Calculated properties

Q: What does ωB97M-V/SMD//B3LYP-D4 give for the aqueous cleavage of the Si-Cl bond of SiCl3-Cl by HF (3 further explicit waters, etchant at 1 mol/L, associative path) (remark: this method missed its lab check)?
A: The gas-phase electronic part of the Gibbs energy barrier at 25 °C is 30.7 kJ/mol, the continuum solvation part of the Gibbs energy barrier at 25 °C is -25.5 kJ/mol, the zero-point part of the Gibbs energy barrier at 25 °C is 2.9 kJ/mol, the thermal enthalpy part of the Gibbs energy barrier at 25 °C is 0.7 kJ/mol and the entropic (-TΔS) part of the Gibbs energy barrier at 25 °C is 49.2 kJ/mol.

Task: estimate the ωB97M-V/SMD//B3LYP-D4 result for the wet chemical oxidation of the Ge-Si bond in SiGe (cluster model Ge(SiH3)(OH)2-SiH3) by aqueous HOCl (3 further explicit waters, etchant at 1 mol/L, multistep oxidation) (remark: this method missed its lab check; ωB97M-V's barriers for Ge and SiGe are far above those from measured etch rates).
Answer: gas-phase electronic part of the Gibbs energy barrier at 25 °C -10.8 kJ/mol, continuum solvation part of the Gibbs energy barrier at 25 °C 13.7 kJ/mol, zero-point part of the Gibbs energy barrier at 25 °C 7.0 kJ/mol, thermal enthalpy part of the Gibbs energy barrier at 25 °C -1.7 kJ/mol and entropic (-TΔS) part of the Gibbs energy barrier at 25 °C 57.4 kJ/mol

Q: What does ωB97M-V/SMD//B3LYP-D4 give for the wet-etch step in which HCl in water breaks the Ti-O bond of the TiO2 cluster model Ti(OH)2F-OTi(OH)3 (3 further explicit waters, etchant at 1 mol/L, its parts already together, a path on which the metal first binds the new group) (remark: this method missed its lab check; the metal has fewer neighbors than in many solids, so may react far more easily than its film; the metal may hold too few waters; ωB97M-V's barriers on metals are below measured ones; forms with a further bridge, which can be much lower, were left out)?
A: The gas-phase electronic part of the Gibbs energy barrier at 25 °C is 9.3 kJ/mol, the continuum solvation part of the Gibbs energy barrier at 25 °C is 27.5 kJ/mol, the zero-point part of the Gibbs energy barrier at 25 °C is -6.0 kJ/mol, the thermal enthalpy part of the Gibbs energy barrier at 25 °C is -1.4 kJ/mol and the entropic (-TΔS) part of the Gibbs energy barrier at 25 °C is 2.3 kJ/mol.

Q: What does ωB97M-V/SMD//B3LYP-D4 give for Cl⁻ attack on a MoO2(OH)-OMoO2OH cluster representing MoO3 with Mo–O bond rupture in aqueous medium (3 further explicit waters, etchant at 1 mol/L, a path on which the metal first binds the new group) (remark: this method missed its lab check; the metal has fewer neighbors than in many solids, so may react far more easily than its film; the metal may hold too few waters; ωB97M-V's barriers on metals are below measured ones; forms with a further bridge, which can be much lower, were left out)?
A: The gas-phase electronic part of the Gibbs energy barrier at 25 °C is 70.0 kJ/mol, the continuum solvation part of the Gibbs energy barrier at 25 °C is -40.3 kJ/mol, the zero-point part of the Gibbs energy barrier at 25 °C is 0.5 kJ/mol, the thermal enthalpy part of the Gibbs energy barrier at 25 °C is -1.7 kJ/mol and the entropic (-TΔS) part of the Gibbs energy barrier at 25 °C is 4.6 kJ/mol.

Q: What does ωB97M-V/SMD//B3LYP-D4 give for the aqueous cleavage of the Si-O bond of Si(CH(CH3)2)(OH)2-OSiH3 (a cluster model of a low-k film or a silane's monolayer) by acid hydrolysis with H3O⁺ (3 further explicit waters, etchant at 1 mol/L, associative path) (remark: this method missed its lab check; probably too high, as the hydronium must stay beside the bond)?
A: The gas-phase electronic part of the Gibbs energy barrier at 25 °C is -7.7 kJ/mol, the continuum solvation part of the Gibbs energy barrier at 25 °C is 26.4 kJ/mol, the zero-point part of the Gibbs energy barrier at 25 °C is 15.0 kJ/mol, the thermal enthalpy part of the Gibbs energy barrier at 25 °C is -4.7 kJ/mol and the entropic (-TΔS) part of the Gibbs energy barrier at 25 °C is 65.6 kJ/mol.

Task: estimate the ωB97M-V/SMD//B3LYP-D4 result for HF-induced Ge-Ge bond breaking in GeH(GeH3)(OH)-GeH3 (a germanium cluster model) in water (3 further explicit waters, etchant at 1 mol/L, direct path with no adduct) (remark: this method missed its lab check; ωB97M-V's barriers for Ge and SiGe are far above those from measured etch rates).
Answer: gas-phase electronic part of the Gibbs energy barrier at 25 °C 126.9 kJ/mol, continuum solvation part of the Gibbs energy barrier at 25 °C -32.4 kJ/mol, zero-point part of the Gibbs energy barrier at 25 °C -8.4 kJ/mol, thermal enthalpy part of the Gibbs energy barrier at 25 °C 1.8 kJ/mol and entropic (-TΔS) part of the Gibbs energy barrier at 25 °C 46.4 kJ/mol

Task: estimate the ωB97M-V/SMD//B3LYP-D4 result for the aqueous oxidation of the Ge-H bond of GeH(GeH3)2-H (a cluster model of germanium) by ClO⁻ (3 further explicit waters, etchant at 1 mol/L, one-step oxidation) (remark: this method missed its lab check; B3LYP-D4 and ωB97M-V disagree, so the saddle may be misplaced; ωB97M-V's barriers for Ge and SiGe are far above those from measured etch rates).
Answer: gas-phase electronic part of the Gibbs energy barrier at 25 °C 63.9 kJ/mol, continuum solvation part of the Gibbs energy barrier at 25 °C 2.3 kJ/mol, zero-point part of the Gibbs energy barrier at 25 °C 3.8 kJ/mol, thermal enthalpy part of the Gibbs energy barrier at 25 °C -2.1 kJ/mol and entropic (-TΔS) part of the Gibbs energy barrier at 25 °C 60.9 kJ/mol

Q: What does ωB97M-V/SMD//B3LYP-D4 give for F⁻ attack on a Si(OH)3-OSiH3 cluster representing SiO2 with Si–O bond rupture in aqueous medium (no further explicit waters, etchant at 1 mol/L, associative path) (remark: this method missed its lab check; with so few waters the separated reactants lie too high, so the etchant seems too reactive)?
A: The gas-phase electronic part of the Gibbs energy barrier at 25 °C is 14.0 kJ/mol, the continuum solvation part of the Gibbs energy barrier at 25 °C is 37.1 kJ/mol, the zero-point part of the Gibbs energy barrier at 25 °C is -6.0 kJ/mol, the thermal enthalpy part of the Gibbs energy barrier at 25 °C is -0.1 kJ/mol and the entropic (-TΔS) part of the Gibbs energy barrier at 25 °C is -1.4 kJ/mol.

Q: What does ωB97M-V/SMD//B3LYP-D4 give for Si-O hydrolysis in Si(NHSiH3)(OSiH3)(OH)-OSiH3 (SiON cluster model, aqueous, H3PO4-assisted) (3 further explicit waters, etchant at 1 mol/L, associative path) (remark: this method missed its lab check)?
A: The gas-phase electronic part of the Gibbs energy barrier at 25 °C is 87.7 kJ/mol, the continuum solvation part of the Gibbs energy barrier at 25 °C is -84.4 kJ/mol, the zero-point part of the Gibbs energy barrier at 25 °C is 11.5 kJ/mol, the thermal enthalpy part of the Gibbs energy barrier at 25 °C is -5.3 kJ/mol and the entropic (-TΔS) part of the Gibbs energy barrier at 25 °C is 69.6 kJ/mol.

Q: What does ωB97M-V/SMD//B3LYP-D4 give for the aqueous cleavage of the Sn-O bond of Sn(OH)3-OSn(OH)2CH3 (a cluster model of a tin-oxo resist) by H2O2 (keeping its O-O bond) (3 further explicit waters, etchant at 1 mol/L, a path on which the metal first binds the new group) (remark: this method missed its lab check; rough, as its top isn't a saddle; the metal has fewer neighbors than in many solids, so may react far more easily than its film; the metal may hold too few waters; ωB97M-V's barriers on metals are below measured ones; forms with a further bridge, which can be much lower, were left out)?
A: The gas-phase electronic part of the Gibbs energy barrier at 25 °C is 26.8 kJ/mol, the continuum solvation part of the Gibbs energy barrier at 25 °C is 18.9 kJ/mol, the zero-point part of the Gibbs energy barrier at 25 °C is 4.3 kJ/mol, the thermal enthalpy part of the Gibbs energy barrier at 25 °C is -4.4 kJ/mol and the entropic (-TΔS) part of the Gibbs energy barrier at 25 °C is 8.7 kJ/mol.

Task: estimate the ωB97M-V/SMD//B3LYP-D4 result for the reaction of the HF2⁻ anion with Ge(OH)3–SnH3 (model compound for GeSn) that cleaves the Ge–Sn linkage in water (3 further explicit waters, etchant at 1 mol/L, associative path) (remark: this method missed its lab check).
Answer: gas-phase electronic part of the Gibbs energy barrier at 25 °C -106.3 kJ/mol, continuum solvation part of the Gibbs energy barrier at 25 °C 149.3 kJ/mol, zero-point part of the Gibbs energy barrier at 25 °C 9.0 kJ/mol, thermal enthalpy part of the Gibbs energy barrier at 25 °C -3.4 kJ/mol and entropic (-TΔS) part of the Gibbs energy barrier at 25 °C 61.2 kJ/mol

Task: estimate the ωB97M-V/SMD//B3LYP-D4 result for the wet-etch step in which H3PO4 in water breaks the Ga-As bond of the GaAs cluster model Ga(OH)2(H2O)-AsH2 (3 further explicit waters, etchant at 1 mol/L, a path on which the metal first binds the new group) (remark: this method missed its lab check; the metal has fewer neighbors than in many solids, so may react far more easily than its film; the metal may hold too few waters; ωB97M-V's barriers on metals are below measured ones).
Answer: gas-phase electronic part of the Gibbs energy barrier at 25 °C 130.4 kJ/mol, continuum solvation part of the Gibbs energy barrier at 25 °C -44.2 kJ/mol, zero-point part of the Gibbs energy barrier at 25 °C -15.3 kJ/mol, thermal enthalpy part of the Gibbs energy barrier at 25 °C -2.0 kJ/mol and entropic (-TΔS) part of the Gibbs energy barrier at 25 °C 4.1 kJ/mol

Task: estimate the ωB97M-V/SMD//B3LYP-D4 result for the wet-etch reaction in which aqueous F⁻ breaks the Si-Si bond of silicon modeled as a Si(OH)3-SiH3 cluster (2 further explicit waters, etchant at 1 mol/L, associative path) (remark: this method missed its lab check; B3LYP-D4 and ωB97M-V disagree, so the saddle may be misplaced).
Answer: gas-phase electronic part of the Gibbs energy barrier at 25 °C 31.0 kJ/mol, continuum solvation part of the Gibbs energy barrier at 25 °C 7.5 kJ/mol, zero-point part of the Gibbs energy barrier at 25 °C -3.6 kJ/mol, thermal enthalpy part of the Gibbs energy barrier at 25 °C 0.6 kJ/mol and entropic (-TΔS) part of the Gibbs energy barrier at 25 °C -0.4 kJ/mol

Task: estimate the ωB97M-V/SMD//B3LYP-D4 result for the aqueous cleavage of the Si-N bond of Si(OSi(OH)3)(OH)2-NHSiH3 (a cluster model of nitride with silica on it) by OH⁻ (3 further explicit waters, etchant at 1 mol/L, associative path) (remark: this method missed its lab check; ωB97M-V's Si-N barriers are far below those from measured etch rates).
Answer: gas-phase electronic part of the Gibbs energy barrier at 25 °C 43.6 kJ/mol, continuum solvation part of the Gibbs energy barrier at 25 °C 3.6 kJ/mol, zero-point part of the Gibbs energy barrier at 25 °C 0.7 kJ/mol, thermal enthalpy part of the Gibbs energy barrier at 25 °C -8.6 kJ/mol and entropic (-TΔS) part of the Gibbs energy barrier at 25 °C 19.9 kJ/mol

Q: What does ωB97M-V/SMD//B3LYP-D4 give for the aqueous cleavage of the Ti-N bond of Ti(NH2)3-NHTi(NH2)3 (a cluster model of a nitrogen-rich nitride of Ti) by OH⁻ (3 further explicit waters, etchant at 1 mol/L, hydrolysis) (remark: this method missed its lab check; the metal has fewer neighbors than in many solids, so may react far more easily than its film; the metal may hold too few waters; ωB97M-V's barriers on metals are below measured ones; forms with a further bridge, which can be much lower, were left out)?
A: The gas-phase electronic part of the Gibbs energy barrier at 25 °C is 24.7 kJ/mol, the continuum solvation part of the Gibbs energy barrier at 25 °C is 2.5 kJ/mol, the zero-point part of the Gibbs energy barrier at 25 °C is -0.1 kJ/mol, the thermal enthalpy part of the Gibbs energy barrier at 25 °C is -3.8 kJ/mol and the entropic (-TΔS) part of the Gibbs energy barrier at 25 °C is 7.9 kJ/mol.

Q: What does ωB97M-V/SMD//B3LYP-D4 give for the aqueous cleavage of the Si-Ge bond of Si(OSiH3)(GeH3)2-GeH3 (a cluster model of SiGe under its native oxide) by HF (3 further explicit waters, etchant at 1 mol/L, associative path) (remark: this method missed its lab check; ωB97M-V's barriers for Ge and SiGe are far above those from measured etch rates)?
A: The gas-phase electronic part of the Gibbs energy barrier at 25 °C is 87.2 kJ/mol, the continuum solvation part of the Gibbs energy barrier at 25 °C is -66.8 kJ/mol, the zero-point part of the Gibbs energy barrier at 25 °C is 3.9 kJ/mol, the thermal enthalpy part of the Gibbs energy barrier at 25 °C is 1.3 kJ/mol and the entropic (-TΔS) part of the Gibbs energy barrier at 25 °C is 50.1 kJ/mol.

Q: What does ωB97M-V/SMD//B3LYP-D4 give for the aqueous cleavage of the Ge-N bond of Ge(OH)3-NHGe(OH)3 (a cluster model of the oxidised surface of a nitride of Ge) by F⁻ (3 further explicit waters, etchant at 1 mol/L, associative path) (remark: this method missed its lab check)?
A: The gas-phase electronic part of the Gibbs energy barrier at 25 °C is -135.6 kJ/mol, the continuum solvation part of the Gibbs energy barrier at 25 °C is 109.3 kJ/mol, the zero-point part of the Gibbs energy barrier at 25 °C is 9.2 kJ/mol, the thermal enthalpy part of the Gibbs energy barrier at 25 °C is -9.0 kJ/mol and the entropic (-TΔS) part of the Gibbs energy barrier at 25 °C is 77.2 kJ/mol.

Q: What does ωB97M-V/SMD//B3LYP-D4 give for the wet-etch step in which HCl in water breaks the Si-O bond of the SiO2 cluster model Si(OSiH3)F2-OSiH3 (3 further explicit waters, etchant at 1 mol/L, its parts already together, associative path) (remark: this method missed its lab check)?
A: The gas-phase electronic part of the Gibbs energy barrier at 25 °C is 27.9 kJ/mol, the continuum solvation part of the Gibbs energy barrier at 25 °C is -3.8 kJ/mol, the zero-point part of the Gibbs energy barrier at 25 °C is 8.4 kJ/mol, the thermal enthalpy part of the Gibbs energy barrier at 25 °C is 1.0 kJ/mol and the entropic (-TΔS) part of the Gibbs energy barrier at 25 °C is 56.2 kJ/mol.

Q: What does ωB97M-V/SMD//B3LYP-D4 give for Si nitride Si-N scission by HF (Si(NH2)2F-NHSiH3 cluster, aqueous phase) (3 further explicit waters, etchant at 1 mol/L, associative path) (remark: this method missed its lab check; probably overstates the barrier, as another protonated group would leave first; another path, with a much lower barrier, may be taken instead; ωB97M-V's Si-N barriers are far below those from measured etch rates)?
A: The gas-phase electronic part of the Gibbs energy barrier at 25 °C is 55.7 kJ/mol, the continuum solvation part of the Gibbs energy barrier at 25 °C is 3.2 kJ/mol, the zero-point part of the Gibbs energy barrier at 25 °C is -9.1 kJ/mol, the thermal enthalpy part of the Gibbs energy barrier at 25 °C is -5.0 kJ/mol and the entropic (-TΔS) part of the Gibbs energy barrier at 25 °C is 10.9 kJ/mol.

Q: What does ωB97M-V/SMD//B3LYP-D4 give for the breaking of the Si-N bond by H2PO4⁻(aq) in SiN_x modeled as the cluster Si(NH2)3-NH2 (3 further explicit waters, etchant at 1 mol/L, associative path) (remark: this method missed its lab check; ωB97M-V's Si-N barriers are far below those from measured etch rates)?
A: The gas-phase electronic part of the Gibbs energy barrier at 25 °C is -31.6 kJ/mol, the continuum solvation part of the Gibbs energy barrier at 25 °C is -4.0 kJ/mol, the zero-point part of the Gibbs energy barrier at 25 °C is 15.5 kJ/mol, the thermal enthalpy part of the Gibbs energy barrier at 25 °C is -0.8 kJ/mol and the entropic (-TΔS) part of the Gibbs energy barrier at 25 °C is 52.0 kJ/mol.

Q: What does ωB97M-V/SMD//B3LYP-D4 give for aq. HO2⁻ oxidation of SiH(SiH3)(OH)-SiH3 (Si-Si bond, Si cluster model) (3 further explicit waters, etchant at 1 mol/L, multistep oxidation) (remark: this method missed its lab check)?
A: The gas-phase electronic part of the Gibbs energy barrier at 25 °C is 1.4 kJ/mol, the continuum solvation part of the Gibbs energy barrier at 25 °C is 20.2 kJ/mol, the zero-point part of the Gibbs energy barrier at 25 °C is -0.8 kJ/mol, the thermal enthalpy part of the Gibbs energy barrier at 25 °C is -3.8 kJ/mol and the entropic (-TΔS) part of the Gibbs energy barrier at 25 °C is 11.8 kJ/mol.

Task: estimate the ωB97M-V/SMD//B3LYP-D4 result for Si–Ge bond oxidation by H2O2 in aqueous solution for the Si(OSiH3)2(GeH3)-GeH3 cluster model of SiGe beneath its native oxide (3 further explicit waters, etchant at 1 mol/L, multistep oxidation) (remark: this method missed its lab check; ωB97M-V's barriers for Ge and SiGe are far above those from measured etch rates).
Answer: gas-phase electronic part of the Gibbs energy barrier at 25 °C -3.9 kJ/mol, continuum solvation part of the Gibbs energy barrier at 25 °C 36.6 kJ/mol, zero-point part of the Gibbs energy barrier at 25 °C 5.6 kJ/mol, thermal enthalpy part of the Gibbs energy barrier at 25 °C -6.0 kJ/mol and entropic (-TΔS) part of the Gibbs energy barrier at 25 °C 70.5 kJ/mol

Q: What does ωB97M-V/SMD//B3LYP-D4 give for Si-H scission by HF2⁻ (aq., Si(GeH3)3-H cluster for SiGe) (3 further explicit waters, etchant at 1 mol/L, associative path) (remark: this method missed its lab check)?
A: The gas-phase electronic part of the Gibbs energy barrier at 25 °C is -29.6 kJ/mol, the continuum solvation part of the Gibbs energy barrier at 25 °C is 64.8 kJ/mol, the zero-point part of the Gibbs energy barrier at 25 °C is 0.0 kJ/mol, the thermal enthalpy part of the Gibbs energy barrier at 25 °C is 2.2 kJ/mol and the entropic (-TΔS) part of the Gibbs energy barrier at 25 °C is 52.5 kJ/mol.

Q: What does ωB97M-V/SMD//B3LYP-D4 give for the aqueous-phase hydrolysis of the Ga-Sb linkage by water in the GaCl2(H2O)-SbH2 cluster representing GaSb (3 further explicit waters, in pure water, hydrolysis) (remark: this method missed its lab check; the metal has fewer neighbors than in many solids, so may react far more easily than its film; the metal may hold too few waters; ωB97M-V's barriers on metals are below measured ones)?
A: The gas-phase electronic part of the Gibbs energy barrier at 25 °C is 122.4 kJ/mol, the continuum solvation part of the Gibbs energy barrier at 25 °C is -15.5 kJ/mol, the zero-point part of the Gibbs energy barrier at 25 °C is -13.7 kJ/mol, the thermal enthalpy part of the Gibbs energy barrier at 25 °C is -2.5 kJ/mol and the entropic (-TΔS) part of the Gibbs energy barrier at 25 °C is 5.5 kJ/mol.